Computed values

a Si dangling bond (backed by two O and one Si) near the interface of SiO2 on Si(110), 1.4 Å into the amorphous SiO2 from interface 1, total charge 0, reaction: Si-H + NH3 → Si-NH2 + H2; HSE06 (remark: one path at one site in one model; an end point may not be fully relaxed; more than one step, with one saddle converged; not checked against measurements); reverse barrier: 2.04 eV
AlN(10-10), with one F on each top Al and one H on each top N, etch step *AlF + *N + HF(g) + HF(g) → *AlF-F + *N-H + HF(g) (HF splitting its H-F bond over AlF and N, with a second HF as the proton's relay), 0.93 nm² cell; RPBE//r²SCAN+rVV10 (remark: not checked against measurements; a higher saddle may lie on the way; the relay never takes the proton; the saddle covers only a later part of the step; the saddle covers only part of the step); activation energy of the reverse reaction starting from the adsorbed products: 1.08 eV
(2×1)-reconstructed Si(100) carrying one I on every dimer atom, etch step (*Si)2(*SiI)SiI + HI(g) → (*Si)2SiI2 + *SiHI (HI breaking the Si-Si dimer bond), A = 1.18 nm² per surface cell; HSE06-D3(BJ)//r²SCAN+rVV10 (remark: r2SCAN+rVV10 missed its lab check on barriers; a lower path may exist; includes the strain of a crowded layer); reverse barrier: 0.84 eV
pristine Ta(110) surface, reaction Mo(CO)6 → Mo(CO)5* + CO* (dissociative adsorption), lateral cell area of 1.23 nm²; rev-vdW-DF2//r²SCAN+rVV10 (remark: r2SCAN+rVV10 missed its lab check on barriers; a higher saddle may lie on the way; the saddle covers only a later part of the step; the saddle covers only part of the step; the saddle may be that of another motion); reverse barrier: 0.65 eV
amorphous SiO2 with 4.1 OH per nm², reaction O-H* + SiH2(NEt2)2 → O-SiH2(NEt2)* + HNEt2 (first ligand exchange), 1.45 nm² cell; HSE06-D3(BJ)//r²SCAN+rVV10 (remark: r2SCAN+rVV10 missed its lab check on barriers; a higher saddle may lie on the way; one patch of a glass that a learned potential made; the by-product is still bonded); reverse reaction barrier, largest minimum-to-saddle-point rise: 0.21 eV
trivalent Si center back-bonded to two Si atoms and one O atom near the Si(001)/HfSiO4 interface, 0.7 Å into the Si from interface 1, the upper (001) face of Si against HfSiO4, total charge 0, reaction: Si-H + HCl → Si-Cl + H2; HISS (remark: one path at one site in one model; the products have a lower arrangement; not checked against measurements); reverse barrier: 1.63 eV; energy of reaction (final minus initial state): -0.80 eV
a Ge dangling bond (backed by three Si) near the interface of SiO2 on relaxed Si0.75Ge0.25(001), 0.5 Å into the Si0.75Ge0.25 from interface 2, total charge 0, reaction: Ge• + H2O → Ge-OH + H; HISS (remark: one path at one site in one model; the released atom ends up bonded, not free; the products have a lower arrangement; not checked against measurements); reverse barrier: 0.64 eV; energy of reaction (final minus initial state): 1.44 eV
bare (001) face of beta-phase Mo2N, etch step *NH + HBr(g) → Br (on 3 Mo) + *NH-H (HBr splitting its H-Br bond; once the site has reacted with 1 HBr), A = 1.44 nm² per surface cell; RPBE//r²SCAN+rVV10 (remark: not checked against measurements; a barrierless path may exist; a higher saddle may lie on the way; a lower path may exist; its electronic state is in doubt; r2SCAN+rVV10's magnetism here may be an artefact; the saddle covers only a later part of the step; the saddle covers only part of the step; the surface is metastable, as it has a lower form); reverse barrier: 0.88 eV
a Ga dangling bond (backed by three As) near the interface of Al2O3 on In0.5Ga0.5As(110), 1.2 Å into the In0.5Ga0.5As from interface 1, the upper (110) face of In0.5Ga0.5As against Al2O3, total charge 0, reaction: Ga-H + H2O → Ga-OH + H2; HSE06 (remark: one path at one site in one model; the products have a lower arrangement; not checked against measurements); reverse barrier: 0.85 eV; energy of reaction (final minus initial state): 0.02 eV
bare cubic TaN(100), distorted, etch step *NH2 + *NH → *N + NH3(g) (NH3 forming from NH2 and a neighbouring NH; once the site has reacted with 3 HCl), A = 1.54 nm² per surface cell; rev-vdW-DF2//r²SCAN+rVV10 (remark: not checked against measurements; a higher saddle may lie on the way; its electronic state is in doubt; other bonds change too; the ideal slab's distortion is peculiar to this cell; the initial surface may have a lower form; the reference surface relaxed to a lower form; the saddle covers only a later part of the step; the saddle covers only part of the step); activation energy of the reverse reaction, measured from the adsorbed products: 1.44 eV
hydroxylated hexagonal La2O3(0001), with 10.0 OH per nm², reaction O-H* + TaCl5 → O-TaCl4* + HCl (first ligand exchange), 1.20 nm² cell; RPBE//r²SCAN+rVV10 (remark: r2SCAN+rVV10 missed its lab check on barriers; a higher saddle may lie on the way; the saddle covers only a later part of the step; the saddle covers only part of the step; the saddle may be that of another motion); reverse reaction barrier relative to the adsorbed product state: 0.13 eV
Ga dangling bond back-bonded to three N atoms near the SiO2/GaN(1-100) interface, 0.7 Å into the GaN from interface 2, total charge 0, reaction: Ga• + H2O → Ga-OH + H; LC-ωPBE (remark: one path at one site in one model; the end was held apart, and is no minimum; a doubtful saddle; no saddle lies above both ends; not checked against measurements); reverse barrier: 0.00 eV
Ge(110), with one H on each top Ge atom, etch step (*Ge)(*GeH)2GeF + HF(g) + NH3(g) → (*GeH)2GeF2 + *GeH + NH3(g) (HF breaking the Ge-Ge back bond, with NH3 as the proton's relay), 1.36 nm² cell; HSE06-D3(BJ)//r²SCAN+rVV10 with a ωB97M-V cluster correction (remark: r2SCAN+rVV10 missed its lab check on barriers; a higher saddle may lie on the way; a lower path may exist; the saddle covers only a later part of the step; the saddle covers only part of the step); activation energy of the reverse reaction starting from the adsorbed products: 1.09 eV
amorphous Si3N4 with 4.3 NH2 and 4.3 NH per nm², etch step (*N)3Si(NH2) + HF(g) + HF(g) → (*N)3SiF + HF(g) + NH3(g) (HF replacing NH2, with a second HF as the proton's relay), Si site with initial Si–N bond lengths of 1.73, 1.73, 1.79 and 1.79 Å, cell area 1.16 nm²; RPBE//r²SCAN+rVV10 (remark: r2SCAN+rVV10 missed its lab check on barriers; a higher saddle may lie on the way; its edge-sharing tetrahedra may be unusually reactive; one patch of a glass that a learned potential made; one site of one small amorphous model; the saddle covers only a later part of the step; the saddle covers only part of the step; the surface is metastable, as it has a lower form); activation energy of the reverse reaction, measured from the adsorbed products: 1.17 eV
bare Ti(0001), reaction Ti(NMe2)4 → Ti(NMe2)3* + NMe2* (dissociative adsorption), 1.19 nm² cell; rev-vdW-DF2//r²SCAN+rVV10 (remark: r2SCAN+rVV10 missed its lab check on barriers; a higher saddle may lie on the way; its electronic state is in doubt; r2SCAN+rVV10's magnetism here may be an artefact; the saddle covers only a later part of the step; the saddle covers only part of the step); reverse barrier: -0.01 eV
chlorinated m-HfO2(-111) with 9.2 Cl/nm², ligand transfer Cl* + Zn(CH3)2 → CH3* + ZnCl(CH3), which hands CH3 to a top Hf atom (originally bonded to 4 O and 3 Cl), A = 1.31 nm² per surface cell; rev-vdW-DF2//r²SCAN+rVV10 (remark: r2SCAN+rVV10 missed its lab check on barriers; a far lower form of the product probably exists; includes the strain of a crowded layer); activation energy of the reverse reaction, measured from the adsorbed products: 0.10 eV